{"formula": "amorphous InGaZnO4", "case": "Zn atom (bonded to 5 O; 2.51 Å from the defect) at interstitial H (charge +1; as a hydroxyl; nearest metals Ga at 2.4 Å, Zn at 2.5 Å, Zn at 2.7 Å, Zn at 2.8 Å and Ga at 2.9 Å)", "xc": "DFT-r2SCAN", "remark": "not checked against measurements; a learned potential made the glass; includes a lasting rearrangement of the glass; without the cell's charged background, about 0.2 eV higher per unit of positive charge; with the core hole its sign may differ", "initial-state ΔBE(Zn 1s) vs. the Zn mean in the defect-free film [eV]": -0.08, "Zn 1s binding energy shift in the initial-state approximation, relative to the same atom without the defect [eV]": 0.07}
{"formula": "amorphous In-Ga-Zn-O (In:Ga:Zn = 2:1:1)", "case": "Zn atom (bonded to 4 O; 3.52 Å from the defect) at an O vacancy (charge 0; the missing O was bonded to 1 In, 1 Ga and 1 Zn; nearest metals Ga at 1.5 Å, In at 1.9 Å, Zn at 2.5 Å, Ga at 3.4 Å and Zn at 3.5 Å)", "xc": "DFT-r2SCAN", "remark": "not checked against measurements; a learned potential made the glass; with the core hole its sign may differ", "initial-state ΔBE(Zn 1s) vs. the Zn mean in the defect-free film [eV]": -0.07, "Zn 1s binding energy shift in the initial-state approximation, relative to the same atom without the defect [eV]": 0.04}
{"formula": "amorphous In-Ga-Zn-O (In:Ga:Zn = 1:1:4)", "case": "Zn atom (bonded to 4 O; 2.49 Å from the defect) at an O vacancy holding two H (charge +2; as one H on metal and a hydroxyl; the missing O was bonded to 1 Ga and 2 Zn; nearest metals Ga at 1.8 Å, Zn at 1.9 Å, Zn at 2.9 Å, Ga at 3.3 Å and Zn at 3.4 Å)", "xc": "DFT-r2SCAN", "remark": "not checked against measurements; a learned potential made the glass; without the cell's charged background, about 0.2 eV higher per unit of positive charge; with the core hole its sign may differ", "initial-state ΔBE(Zn 1s) vs. the Zn mean in the defect-free film [eV]": 0.60, "Zn 1s binding energy shift in the initial-state approximation, relative to the same atom without the defect [eV]": 0.28}
{"formula": "amorphous In-Ga-Zn oxide (In:Ga:Zn = 1:3:2)", "case": "Zn atom (bonded to 3 O; to 5 O without the defect; 2.36 Å from the defect) at an O vacancy holding two H (charge +2; as one H on metal and a hydroxyl; the missing O was bonded to 1 Ga and 3 Zn; nearest metals Ga at 1.7 Å, Zn at 2.1 Å, Zn at 2.2 Å, Zn at 2.7 Å and Ga at 3.0 Å)", "xc": "DFT-r2SCAN", "remark": "not checked against measurements; a learned potential made the glass; includes a lasting rearrangement of the glass; without the cell's charged background, about 0.2 eV higher per unit of positive charge; with the core hole its sign may differ", "initial-state ΔBE(Zn 1s) vs. the Zn mean in the defect-free film [eV]": 0.95, "Zn 1s binding energy shift in the initial-state approximation, relative to the same atom without the defect [eV]": 1.11}
{"formula": "amorphous In-Ga-Zn oxide (In:Ga:Zn = 1:3:6)", "case": "Zn atom (with a share of the trapped electrons; neighbours O at 1.94, 2.02 and 2.49 Å; nearest metal Zn at 2.49 Å; 4.71 Å from the defect) at an O vacancy holding one H (charge -1; as H on metal; the missing O was bonded to 1 In and 2 Zn; nearest metals Zn at 1.8 Å, In at 2.1 Å, Zn at 2.8 Å, Zn at 2.8 Å and Zn at 3.0 Å)", "xc": "DFT-r2SCAN", "remark": "not checked against measurements; a learned potential made the glass; it may ionize in a larger cell; metals trap two of the electrons, and in HSE06 such forms are almost never as stable as charge +1; without the cell's charged background, about 0.2 eV higher per unit of positive charge; with the core hole its sign may differ", "initial-state ΔBE(Zn 1s) vs. the Zn mean in the defect-free film [eV]": 0.55, "Zn 1s binding energy shift in the initial-state approximation, relative to the same atom without the defect [eV]": 0.40}
{"formula": "amorphous In-Zn oxide (In:Zn = 1:3)", "case": "Zn atom (bonded to 5 O; to 4 O without the defect; 3.98 Å from the defect) at an O vacancy (charge +2; the missing O was bonded to 1 In and 3 Zn; nearest metals In at 2.1 Å, Zn at 2.3 Å, Zn at 2.7 Å, Zn at 3.1 Å and Zn at 3.2 Å)", "xc": "DFT-r2SCAN", "remark": "not checked against measurements; a learned potential made the glass; without the cell's charged background, about 0.2 eV higher per unit of positive charge; with the core hole its sign may differ", "initial-state ΔBE(Zn 1s) vs. the Zn mean in the defect-free film [eV]": 0.26, "Zn 1s binding energy shift in the initial-state approximation, relative to the same atom without the defect [eV]": 0.52}
{"formula": "amorphous In-Ga-Zn-O (In:Ga:Zn = 1:2:1)", "case": "Zn atom (bonded to 4 O; 3.98 Å from the defect) at an O vacancy (charge +2; the missing O was bonded to 3 Ga; nearest metals Ga at 2.5 Å, Ga at 2.6 Å, Ga at 2.8 Å, Zn at 3.5 Å and Ga at 3.6 Å)", "xc": "DFT-r2SCAN", "remark": "not checked against measurements; a learned potential made the glass; includes a lasting rearrangement of the glass; without the cell's charged background, about 0.2 eV higher per unit of positive charge; with the core hole its sign may differ", "initial-state ΔBE(Zn 1s) vs. the Zn mean in the defect-free film [eV]": 0.06, "Zn 1s binding energy shift in the initial-state approximation, relative to the same atom without the defect [eV]": 0.01}
{"formula": "amorphous In-Ga-Zn-O (In:Ga:Zn = 1:1:2)", "case": "Zn atom (bonded to 4 O; 3.52 Å from the defect) at interstitial H (charge -1; as a hydroxyl; nearest metals Zn at 2.5 Å, Zn at 2.6 Å, Ga at 2.9 Å, In at 3.4 Å and Ga at 3.5 Å)", "xc": "DFT-r2SCAN", "remark": "not checked against measurements; a learned potential made the glass; metals trap two of the electrons, and in HSE06 such forms are almost never as stable as charge +1; without the cell's charged background, about 0.2 eV higher per unit of positive charge; with the core hole its sign may differ", "initial-state ΔBE(Zn 1s) vs. the Zn mean in the defect-free film [eV]": 0.08, "Zn 1s binding energy shift in the initial-state approximation, relative to the same atom without the defect [eV]": -0.01}
{"formula": "amorphous In-Ga-Zn-O (In:Ga:Zn = 4:2:3)", "case": "Zn atom (bonded to 4 O; 2.39 Å from the defect) at interstitial H (charge -1; as a hydroxyl; nearest metals Zn at 2.4 Å, Ga at 2.5 Å, Zn at 3.0 Å, In at 3.2 Å and Ga at 3.3 Å)", "xc": "DFT-r2SCAN", "remark": "not checked against measurements; a learned potential made the glass; it may ionize in a larger cell; metals trap two of the electrons, and in HSE06 such forms are almost never as stable as charge +1; includes a lasting rearrangement of the glass; without the cell's charged background, about 0.2 eV higher per unit of positive charge; with the core hole its sign may differ", "initial-state ΔBE(Zn 1s) vs. the Zn mean in the defect-free film [eV]": -0.08, "Zn 1s binding energy shift in the initial-state approximation, relative to the same atom without the defect [eV]": 0.20}
{"formula": "amorphous Ga-Zn oxide (Ga:Zn = 1:5)", "case": "Zn atom (bonded to 4 O; 3.46 Å from the defect) at interstitial H (charge -1; as H on metal; nearest metals Zn at 1.6 Å, Zn at 2.7 Å, Zn at 2.8 Å, Zn at 3.0 Å and Zn at 3.2 Å)", "xc": "DFT-r2SCAN", "remark": "not checked against measurements; a learned potential made the glass; usually not the lowest form at this charge; includes a lasting rearrangement of the glass; without the cell's charged background, about 0.2 eV higher per unit of positive charge; with the core hole its sign may differ", "initial-state ΔBE(Zn 1s) vs. the Zn mean in the defect-free film [eV]": -0.15, "Zn 1s binding energy shift in the initial-state approximation, relative to the same atom without the defect [eV]": 0.05}
{"formula": "amorphous In-Ga-Zn-O (In:Ga:Zn = 3:1:2)", "case": "Zn atom (bonded to 4 O; 3.55 Å from the defect) at an O vacancy (charge +2; the missing O was bonded to 2 In and 1 Ga; nearest metals In at 2.3 Å, In at 2.4 Å, Ga at 2.6 Å, Zn at 3.4 Å and Ga at 3.5 Å)", "xc": "DFT-r2SCAN", "remark": "not checked against measurements; a learned potential made the glass; without the cell's charged background, about 0.2 eV higher per unit of positive charge; with the core hole its sign may differ", "initial-state ΔBE(Zn 1s) vs. the Zn mean in the defect-free film [eV]": -0.40, "Zn 1s binding energy shift in the initial-state approximation, relative to the same atom without the defect [eV]": -0.07}
{"formula": "amorphous In-Zn oxide (In:Zn = 1:1)", "case": "Zn atom (bonded to 4 O; 3.36 Å from the defect) at an O vacancy (charge 0; the missing O was bonded to 1 In and 3 Zn; nearest metals Zn at 1.5 Å, Zn at 1.7 Å, Zn at 1.7 Å, Zn at 2.7 Å and In at 3.0 Å)", "xc": "DFT-r2SCAN", "remark": "not checked against measurements; a learned potential made the glass; it may ionize in a larger cell; includes a lasting rearrangement of the glass; with the core hole its sign may differ", "initial-state ΔBE(Zn 1s) vs. the Zn mean in the defect-free film [eV]": 0.15, "Zn 1s binding energy shift in the initial-state approximation, relative to the same atom without the defect [eV]": 0.03}
{"formula": "amorphous In-Zn mixed oxide with a molar In-to-Zn ratio of 1:5", "case": "Zn atom (bonded to 5 O; 3.96 Å from the defect) at interstitial H (charge +1; as a hydroxyl; nearest metals Zn at 2.5 Å, Zn at 2.5 Å, Zn at 2.5 Å, Zn at 2.6 Å and Zn at 2.7 Å)", "xc": "DFT-r2SCAN", "remark": "not checked against measurements; a learned potential made the glass; without the cell's charged background, about 0.2 eV higher per unit of positive charge; with the core hole its sign may differ", "initial-state ΔBE(Zn 1s) vs. the Zn mean in the defect-free film [eV]": 0.33, "Zn 1s binding energy shift in the initial-state approximation, relative to the same atom without the defect [eV]": 0.17}
{"formula": "amorphous Ga-Zn mixed oxide with a molar Ga-to-Zn ratio of 1:2", "case": "Zn atom (bonded to 4 O; 3.67 Å from the defect) at interstitial H (charge -1; as a hydroxyl; nearest metals Zn at 2.3 Å, Zn at 2.4 Å, Ga at 2.6 Å, Ga at 2.6 Å and Ga at 2.9 Å)", "xc": "DFT-r2SCAN", "remark": "not checked against measurements; a learned potential made the glass; metals trap two of the electrons, and in HSE06 such forms are almost never as stable as charge +1; without the cell's charged background, about 0.2 eV higher per unit of positive charge; with the core hole its sign may differ", "initial-state ΔBE(Zn 1s) vs. the Zn mean in the defect-free film [eV]": 0.24, "Zn 1s binding energy shift in the initial-state approximation, relative to the same atom without the defect [eV]": -0.04}
{"formula": "amorphous In-Ga-Zn-O (In:Ga:Zn = 5:1:3)", "case": "Zn atom (bonded to 4 O; 2.81 Å from the defect) at interstitial H (charge -1; as H on metal; nearest metals Zn at 1.7 Å, Ga at 1.7 Å, Zn at 2.8 Å, Zn at 2.9 Å and Ga at 3.1 Å)", "xc": "DFT-r2SCAN", "remark": "not checked against measurements; a learned potential made the glass; usually not the lowest form at this charge; includes a lasting rearrangement of the glass; without the cell's charged background, about 0.2 eV higher per unit of positive charge; with the core hole its sign may differ", "initial-state ΔBE(Zn 1s) vs. the Zn mean in the defect-free film [eV]": 0.08, "Zn 1s binding energy shift in the initial-state approximation, relative to the same atom without the defect [eV]": 0.09}
{"formula": "amorphous In-Ga-Zn-O (In:Ga:Zn = 2:1:2)", "case": "Zn atom (bonded to 4 O; 3.90 Å from the defect) at an O vacancy holding one H (charge -1; as H on metal; the missing O was bonded to 2 In and 2 Zn; nearest metals In at 2.2 Å, In at 2.2 Å, Zn at 2.5 Å, Zn at 2.9 Å and Zn at 3.0 Å)", "xc": "DFT-r2SCAN", "remark": "not checked against measurements; a learned potential made the glass; it may ionize in a larger cell; metals trap two of the electrons, and in HSE06 such forms are almost never as stable as charge +1; includes a lasting rearrangement of the glass; without the cell's charged background, about 0.2 eV higher per unit of positive charge; with the core hole its sign may differ", "initial-state ΔBE(Zn 1s) vs. the Zn mean in the defect-free film [eV]": -0.16, "Zn 1s binding energy shift in the initial-state approximation, relative to the same atom without the defect [eV]": 0.30}
{"formula": "amorphous In-Zn mixed oxide with a molar In-to-Zn ratio of 1:2", "case": "Zn atom (bonded to 3 O; 3.94 Å from the defect) at an O vacancy (charge +2; the missing O was bonded to 1 In and 3 Zn; nearest metals Zn at 2.0 Å, Zn at 2.2 Å, In at 2.4 Å, Zn at 2.7 Å and Zn at 3.3 Å)", "xc": "DFT-r2SCAN", "remark": "not checked against measurements; a learned potential made the glass; includes a lasting rearrangement of the glass; without the cell's charged background, about 0.2 eV higher per unit of positive charge; with the core hole its sign may differ", "initial-state ΔBE(Zn 1s) vs. the Zn mean in the defect-free film [eV]": 0.69, "Zn 1s binding energy shift in the initial-state approximation, relative to the same atom without the defect [eV]": -0.09}
{"formula": "amorphous In-Ga-Zn oxide (In:Ga:Zn = 3:1:1)", "case": "Zn atom (bonded to 4 O; 3.79 Å from the defect) at an O vacancy (charge 0; the missing O was bonded to 3 In and 1 Ga; nearest metals Ga at 1.6 Å, In at 1.8 Å, In at 2.4 Å, In at 2.7 Å and In at 3.4 Å)", "xc": "DFT-r2SCAN", "remark": "not checked against measurements; a learned potential made the glass; with the core hole its sign may differ", "initial-state ΔBE(Zn 1s) vs. the Zn mean in the defect-free film [eV]": 0.22, "Zn 1s binding energy shift in the initial-state approximation, relative to the same atom without the defect [eV]": 0.10}